| compound | space group | system | functional | result |
|---|---|---|---|---|
| Ga4SnSb2Se | No. 121 | - | r²SCAN | calculated Kane energy at the minimum direct band gap 4.87 eV |
| double perovskite strontium yttrium niobate | - | - | r²SCAN | calculated Kane energy at the minimum direct band gap 0.00 eV |
| BaMnPF | P4/nmm | gap: HSE06, wavelength: 248, thickness: 500 | r²SCAN | calculated Kane energy at the minimum direct band gap 2.13 eV |
| tetraindium triselenide | No. 58 | - | r²SCAN | calculated Kane energy at the minimum direct band gap 1.83 eV |
| monoclinic gallium sesquioxide | - | - | r²SCAN | calculated Kane energy at the minimum direct band gap 2.42 eV |
| ordered ZnTe0.875Se0.125 | No. 111 | - | r²SCAN | calculated Kane energy at the minimum direct band gap 12.99 eV |
| NiAs2O4 | No. 135 | - | r2SCAN+U | calculated Kane energy at the minimum direct band gap 0.00 eV; calculated optical absorption edge minus bandgap 0.37 eV; double refraction for 589 nm light 0.108; index of refraction at 589 nm 2.16 |
| cristobalite-type germanium(IV) oxide | No. 92 | - | r²SCAN | calculated Kane energy at the minimum direct band gap 0.00 eV |